V3NbO10 (space group Amm2, orthorhombic) by SCAN => calculated bandgap energy 1.88 eV
CoFe(001) surface (space group Imma, orthorhombic), 15.9 Å thick film by PBEsol => average nearest-neighbor distance 2.406 Å, distance between the top and bottom atomic planes of the slab 14.02 Å, shortest interatomic distance 2.350 Å